First-principles data

crystal; symmetry; case; theory; remark; result; measured
zinc blende GaN; #216; -; PBEsol; -; harmonic average of the effective mass of holes over crystal directions 0.352 m0; GaN (phase not stated): hole mass = 0.6 m_e (4 K)
cubic perovskite HfCaO3; -; at 9 GPa; PBEsol; doubtful; harmonic average of the effective mass of holes over crystal directions 1.196 m0; -
ordered Ba0.5Sr0.5HfO3; #123; +2.4% shear strain between [110] and [001]; PBEsol; doubtful; harmonic average of the effective mass of holes over crystal directions 1.215 m0; -
Ge2SnTiO6; P4/mmm; -; PBE; -; harmonic average of the effective mass of holes over crystal directions 1.361 m0; -
BiCs3SbBr9; #156; +3.38% shear strain between [11-20] and [1-100]; AM05; -; harmonic average of the effective mass of holes over crystal directions 0.995 m0; -
cubic Sc2O3; -; -; PBEsol; doubtful; harmonic average of the effective mass of holes over crystal directions 1.613 m0; -
GaAl5As4Sb2; #1; +2% biaxial strain in the (100) plane, other dimensions held; PBE; doubtful; harmonic average of the effective mass of holes over crystal directions 0.146 m0; -
HfSnCl8 (hafnium tin chloride); #3; -; LDA; doubtful; harmonic average of the effective mass of holes over crystal directions 2.373 m0; -
ScY2InO6; R3; -; PBE; doubtful; harmonic average of the effective mass of holes over crystal directions 2.995 m0; -
ordered Mg0.125Zn0.875O; #156; -3% biaxial strain in the (0001) plane, other dimensions held; PBEsol; -; "harmonic average of the effective mass of holes over crystal directions 0.619 m0; avg. in-plane stress (+ = tension) -10.86 GPa"; -
PbGe3Se4; #6; -; r2SCAN; -; harmonic average of the effective mass of holes over crystal directions 0.483 m0; -
Mg2PBr; P3m1; -; SCAN; doubtful; harmonic average of the effective mass of holes over crystal directions 0.439 m0; -
AlB5N6; #189; -; rev-vdW-DF2; -; harmonic average of the effective mass of holes over crystal directions 0.919 m0; -
ordered Hf0.25Zr0.75O2; #25; -2.4% uniaxial strain along [010]; GLLB-SC; doubtful; harmonic average of the effective mass of holes over crystal directions 1.352 m0; -
ordered In0.5Ga0.5S0.5Se0.5; -; nanosheet, +2% uniaxial strain along a shortest lattice vector, other dimensions held; PBEsol+D3(BJ); -; "harmonic average of the effective mass of holes over crystal directions 0.280 m0; E(ε) − E(0) 2.445 meV/atom; uniaxial stress (tension positive) 1.252 N/m"; -
ordered MoS1.5Se0.25Te0.25; #6; +2.25% shear strain between [010] and [001]; GFN1-xTB (tight binding); doubtful: it relaxed to a cell whose proportions differ from the given one's by over 8%; "harmonic average of the effective mass of holes over crystal directions 1.193 m0; E(ε) − E(0) 0.298 meV/atom; shear stress 0.229 GPa"; -
double perovskite Ba2ScNbO6; Fm-3m; -; PBEsol; doubtful; harmonic average of the effective mass of holes over crystal directions 1.381 m0; -
ordered ZnIn0.5Al1.5O4; #166; -; PBEsol; -; harmonic average of the effective mass of holes over crystal directions 1.775 m0; -
Li2GeMoO6; #148; at 4 GPa; optB88-vdW; -; harmonic average of the effective mass of holes over crystal directions 1.920 m0; -
ScCl3 (scandium chloride); #148; +3% biaxial strain in the (0001) plane; r2SCAN+rVV10; -; "harmonic average of the effective mass of holes over crystal directions 1.341 m0; E(ε) − E(0) 8.614 meV/atom; avg. in-plane stress (+ = tension) 1.723 GPa"; -
ordered CsPbCl1.5Br1.5; #115; +2% biaxial strain in the (001) plane; PBEsol; -; harmonic average of the effective mass of holes over crystal directions 0.207 m0; -
YScInN3 (yttrium scandium indium nitride); #44; on the lattice of YScGaN3; r2SCAN; -; harmonic average of the effective mass of holes over crystal directions 0.561 m0; -
Ti3SiO8; C2/m; -; PBE; -; harmonic average of the effective mass of holes over crystal directions 2.185 m0; -
Ga3AlIn2N6 (gallium aluminum indium nitride); #157; -3% uniaxial strain along [1-100]; PBEsol; -; "harmonic average of the effective mass of holes over crystal directions 0.373 m0; E(ε) − E(0) 8.526 meV/atom; σ (uniaxial, tension positive) -7.374 GPa"; -